the aqueous cleavage of the Si-O bond of Si(OSiH3)3-OSiH3 (a cluster model of SiO2) by HF2⁻, 3 further explicit waters, etchant at 1 mol/L, associative path by ωB97M-V/C-PCM//B3LYP-D4 (remark: this method missed its lab check) => Gibbs free energy barrier at 25 °C (largest rise from the reactants or any preceding minimum) 64.4 kJ/mol, decadic logarithm of the Eyring–Polanyi rate per bond in s⁻¹ at 25 °C with etchant at 1 mol dm⁻³ 1.5
splitting of the silicon model compound Si(SiH₃)(OH)F-SiH₃ at the Si-Si bond by the F⁻ anion in water, 3 additional explicit H₂O, etchant at 1 mol L⁻¹, associative reaction path by DLPNO-CCSD(T)/CBS//B3LYP-D4 plus ωB97M-V/SMD solvation (remark: this method missed its lab check) => Gibbs free energy barrier at 25 °C (largest rise from the reactants or any preceding minimum) 52.2 kJ/mol, decadic logarithm of the Eyring–Polanyi rate per bond in s⁻¹ at 25 °C with etchant at 1 mol dm⁻³ 3.6
the aqueous cleavage of the Si-O bond of SiF3-OSiH3 (a cluster model of SiO2) by H2PO4⁻, 3 further explicit waters, etchant at 1 mol/L, an alternative to the lowest path found, associative path by ωB97M-V/SMD//B3LYP-D4 (remark: this method missed its lab check) => Gibbs free energy barrier at 25 °C (largest rise from the reactants or any preceding minimum) 32.4 kJ/mol
the aqueous cleavage of the Si-O bond of Si(OSiH3)2(NH2)-OSiH3 (a cluster model of silicon oxynitride) by HF with H3O⁺, 3 further explicit waters, etchant at 1 mol/L, its parts already together, associative path by r²SCAN-D4/SMD//B3LYP-D4 (remark: this method missed its lab check; probably overstates the barrier, as another protonated group would leave first) => Gibbs free energy barrier at 25 °C (largest rise from the reactants or any preceding minimum) 41.1 kJ/mol, log10 of the per-bond transition state theory rate in s⁻¹ at 25 °C with 1 M preformed etchant complex 5.6
rupture of the silicon-silicon bond in SiH(OSiH₃)₂-SiH₃ (a molecular model of native oxide on Si) on attack by the HF₂⁻ ion in water, 3 additional explicit H₂O, etchant at 1 mol L⁻¹, associative reaction path by ωB97M-V/SMD//B3LYP-D4 (remark: this method missed its lab check; rough, as its top isn't a saddle) => Gibbs free energy barrier at 25 °C (largest rise from the reactants or any preceding minimum) 54.9 kJ/mol, decadic logarithm of the Eyring–Polanyi rate per bond in s⁻¹ at 25 °C with etchant at 1 mol dm⁻³ 3.2, base-10 logarithm of the second-order rate constant per bond in L/(mol·s) from the Eyring equation at 25 °C and infinite dilution 3.2
breaking of the Ga-As bond in a cluster model of GaAs, Ga(OH)₂(H₂O)-AsH₂, on reaction with OH⁻ in the aqueous phase, hydrolysis in 1 M etchant with 6 extra explicit solvent waters by LC-ωPBE-D3(BJ)/SMD//B3LYP-D4 (remark: this method missed its lab check; rough, as its top isn't a saddle; the metal has fewer neighbors than in many solids, so may react far more easily than its film; the metal may hold too few waters; ωB97M-V's barriers on metals are below measured ones) => Gibbs free energy barrier at 25 °C (largest rise from the reactants or any preceding minimum) 74.9 kJ/mol, decadic logarithm of the Eyring–Polanyi rate per bond in s⁻¹ at 25 °C with etchant at 1 mol dm⁻³ -0.3
the aqueous cleavage of the Ge-N bond of Ge(OH)3-NH2 (a cluster model of the oxidised surface of a nitride of Ge) by HCl, 3 further explicit waters, etchant at 1 mol/L, its parts already together, associative path by r²SCAN-D4/SMD//B3LYP-D4 (remark: this method missed its lab check) => ΔG‡ at 25 °C (maximum rise in G from the reactants or any prior on- or off-path minimum) 43.3 kJ/mol, log10 of the per-bond transition state theory rate in s⁻¹ at 25 °C with 1 M preformed etchant complex 5.2
Si–Si backbond rupture by OH⁻ in an aqueous medium at a Si(100) site modeled as SiHF-Si on an edge of a Si10 cage with H termination, 3 additional explicit H₂O, etchant at 1 mol L⁻¹, associative reaction path by ωB97M-V/SMD//B3LYP-D4 (remark: this method missed its lab check; rough, as its top isn't a saddle) => Gibbs free energy barrier at 25 °C (largest rise from the reactants or any preceding minimum) 37.5 kJ/mol, decadic logarithm of the Eyring–Polanyi rate per bond in s⁻¹ at 25 °C with etchant at 1 mol dm⁻³ 6.2
splitting of the silicon model compound SiH₂F-SiH₃ at the Si-Si bond by the F⁻ anion in water, extra explicit waters: 3, etchant: 1 M, mechanism: associative, path: alternative to the lowest found by PBE0-D3(BJ)/SMD//B3LYP-D4 (remark: this method missed its lab check; rough, as a constrained structure stands in for a saddle) => Gibbs free energy barrier at 25 °C (largest rise from the reactants or any preceding minimum) 72.0 kJ/mol
oxidation of the Ge–H bond in the germanium cluster model GeH(GeH₃)(OH)-H by HO₂⁻ in water, 3 more waters included explicitly, 1 mol dm⁻³ etchant, oxidation proceeds stepwise by r²SCAN-D4/SMD//B3LYP-D4 (remark: this method missed its lab check; ωB97M-V's barriers for Ge and SiGe are far above those from measured etch rates) => Gibbs free energy barrier at 25 °C (largest rise from the reactants or any preceding minimum) 67.9 kJ/mol, decadic logarithm of the Eyring–Polanyi rate per bond in s⁻¹ at 25 °C with etchant at 1 mol dm⁻³ 0.9
F⁻-induced scission of the Sn–O bond of Sn(OH)₃-OSi(OH)₃ (a model cluster for Sn silicate) in water, 3 additional explicit water molecules, 1 M etchant, pathway in which the metal first binds the incoming group by r²SCAN-D4/SMD//B3LYP-D4 (remark: this method missed its lab check; the metal has fewer neighbors than in many solids, so may react far more easily than its film; the metal may hold too few waters; ωB97M-V's barriers on metals are below measured ones; forms with a further bridge, which can be much lower, were left out) => Gibbs free energy barrier at 25 °C (largest rise from the reactants or any preceding minimum) 33.1 kJ/mol, decadic logarithm of the Eyring–Polanyi rate per bond in s⁻¹ at 25 °C with etchant at 1 mol dm⁻³ 7.0
silicon–nitrogen bond rupture in a cluster model of polysilazane or hydrogen-rich nitride, SiH(NH₂)₂-NHSiH₃, on reaction with the HF₂⁻ anion in aqueous media, extra explicit waters: 3, etchant: 1 M, mechanism: associative, path: alternative to the lowest found by r²SCAN-D4/SMD//B3LYP-D4 (remark: this method missed its lab check; ωB97M-V's Si-N barriers are far below those from measured etch rates) => Gibbs free energy barrier at 25 °C (largest rise from the reactants or any preceding minimum) 79.8 kJ/mol
H₃O⁺-mediated Si–N hydrolysis in the SiN_x cluster model Si(NH₂)₂F-NHSiH₃ in aqueous acid, 1 further explicit water, etchant at 1 mol/L, associative path by ωB97M-V/SMD//B3LYP-D4 (remark: this method missed its lab check; probably overstates the barrier, as another protonated group would leave first; with so few waters the separated reactants lie too high, so the etchant seems too reactive; ωB97M-V's Si-N barriers are far below those from measured etch rates) => Gibbs free energy barrier at 25 °C (largest rise from the reactants or any preceding minimum) 74.7 kJ/mol, decadic logarithm of the Eyring–Polanyi rate per bond in s⁻¹ at 25 °C with etchant at 1 mol dm⁻³ -0.3
the aqueous cleavage of the Si-O bond of Si(OSiH3)2(CH3)-OSiH3 (a cluster model of a low-k organosilicate) by water (helped by HF), 3 further explicit waters, etchant at 1 mol/L, an alternative to the lowest path found, associative path by PBE0-D3(BJ)/SMD//B3LYP-D4 (remark: this method missed its lab check) => Gibbs free energy barrier at 25 °C (largest rise from the reactants or any preceding minimum) 105.2 kJ/mol
F⁻-induced Si–O bond scission in Si(CH₃)₂F–OSiH₃ (low-k SiCOH cluster model) in aqueous solution, 3 additional explicit H₂O, etchant at 1 mol L⁻¹, associative reaction path by DLPNO-CCSD(T)/CBS//B3LYP-D4 plus ωB97M-V/SMD solvation (remark: this method missed its lab check) => Gibbs free energy barrier at 25 °C (largest rise from the reactants or any preceding minimum) 76.3 kJ/mol, decadic logarithm of the Eyring–Polanyi rate per bond in s⁻¹ at 25 °C with etchant at 1 mol dm⁻³ -0.6
cleavage of the Si–N bond of the silicon nitride cluster model Si(NH₂)₂(OH)-N(SiH₃)₂ by H₃PO₄ in aqueous solution, 3 additional explicit H₂O, etchant at 1 mol L⁻¹, associative reaction path by ωB97M-V/SMD//B3LYP-D4 (remark: this method missed its lab check; probably overstates the barrier, as another protonated group would leave first; ωB97M-V's Si-N barriers are far below those from measured etch rates) => ΔG‡ at 25 °C (maximum rise in G from the reactants or any prior on- or off-path minimum) 55.1 kJ/mol, decadic logarithm of the Eyring–Polanyi rate per bond in s⁻¹ at 25 °C with etchant at 1 mol dm⁻³ 3.1
cleavage of the Si–N bond of the silicon nitride cluster model Si(OH)₃-NHSiH₃ by HF in aqueous solution, 3 additional explicit H₂O, etchant at 1 mol L⁻¹, associative reaction path by r²SCAN-D4/SMD//B3LYP-D4 (remark: this method missed its lab check; ωB97M-V's Si-N barriers are far below those from measured etch rates) => Gibbs free energy barrier at 25 °C (largest rise from the reactants or any preceding minimum) 39.7 kJ/mol, decadic logarithm of the Eyring–Polanyi rate per bond in s⁻¹ at 25 °C with etchant at 1 mol dm⁻³ 5.8
Si-H bond breaking by aqueous OH⁻ etchant on silicon (SiH(SiH₃)₂-H cluster model), 4 additional explicit H₂O, etchant at 1 mol L⁻¹, associative reaction path by r²SCAN-D4/SMD//B3LYP-D4 (remark: this method missed its lab check) => Gibbs free energy barrier at 25 °C (largest rise from the reactants or any preceding minimum) 65.0 kJ/mol, decadic logarithm of the Eyring–Polanyi rate per bond in s⁻¹ at 25 °C with etchant at 1 mol dm⁻³ 1.4
aqueous cleavage of the Si-H bond of Si(OSiH3)(SiH3)2-H (a cluster model of silicon's native oxide) by water, extra explicit H2O: 3, medium: pure water, mechanism: associative by ωB97M-V/SMD//B3LYP-D4 (remark: this method missed its lab check) => Gibbs free energy barrier at 25 °C (largest rise from the reactants or any preceding minimum) 93.9 kJ/mol, log10 of the per-bond transition state theory rate in s⁻¹ at 25 °C in pure H2O -3.7
reaction of Si(OH)₃-SiH₃ (a silicon cluster model) with H₃O⁺ in water that hydrolyzes the Si–Si bond, 3 additional explicit H₂O, etchant at 1 mol L⁻¹, associative reaction path by r²SCAN-D4/SMD//B3LYP-D4 (remark: this method missed its lab check; probably too high, as the hydronium must stay beside the bond) => Gibbs free energy barrier at 25 °C (largest rise from the reactants or any preceding minimum) 135.2 kJ/mol, decadic logarithm of the Eyring–Polanyi rate per bond in s⁻¹ at 25 °C with etchant at 1 mol dm⁻³ -10.9
aqueous cleavage of the Si-O bond of Si((CH2)3NH2)(OH)2-OSiH3 (a cluster model of a low-k film or a silane's monolayer) by HF with H3O⁺, 1 M pre-complexed etchant, +3 explicit H2O, associative route, alternative to the lowest route found by r²SCAN-D4/SMD//B3LYP-D4 (remark: this method missed its lab check) => Gibbs free energy barrier at 25 °C (largest rise from the reactants or any preceding minimum) 56.1 kJ/mol
the aqueous cleavage of the Si-O bond of SiH(SiH3)2-OH (a cluster model of silicon) by F⁻, 3 further explicit waters, etchant at 1 mol/L, associative path by LC-ωPBE-D3(BJ)/SMD//B3LYP-D4 (remark: this method missed its lab check) => Gibbs free energy barrier at 25 °C (largest rise from the reactants or any preceding minimum) 89.4 kJ/mol, decadic logarithm of the Eyring–Polanyi rate per bond in s⁻¹ at 25 °C with etchant at 1 mol dm⁻³ -2.9
aqueous Al-N scission with H₂SO₄ as the etching species (Al(OH)₂(H₂O)-NHAl(OH)₂(H₂O) cluster for AlN), 1 M pre-complexed etchant, +3 explicit H2O, new metal-ligand bond forms first by ωB97M-V/C-PCM//B3LYP-D4 (remark: this method missed its lab check; the metal has fewer neighbors than in many solids, so may react far more easily than its film; the metal may hold too few waters; ωB97M-V's barriers on metals are below measured ones; forms with a further bridge, which can be much lower, were left out) => Gibbs free energy barrier at 25 °C (largest rise from the reactants or any preceding minimum) 93.7 kJ/mol, log10 of the per-bond transition state theory rate in s⁻¹ at 25 °C with 1 M preformed etchant complex -3.6
breaking of the Si-O bond in a cluster model of SiO₂, Si(OH)₃-OSiH₃, on reaction with HF₂⁻ in the aqueous phase, no further explicit waters, etchant at 1 mol/L, associative path by ωB97M-V/SMD//B3LYP-D4 (remark: this method missed its lab check; with so few waters the separated reactants lie too high, so the etchant seems too reactive) => Gibbs free energy barrier at 25 °C (largest rise from the reactants or any preceding minimum) 35.7 kJ/mol, decadic logarithm of the Eyring–Polanyi rate per bond in s⁻¹ at 25 °C with etchant at 1 mol dm⁻³ 6.5, base-10 logarithm of the second-order rate constant per bond in L/(mol·s) from the Eyring equation at 25 °C and infinite dilution 7.9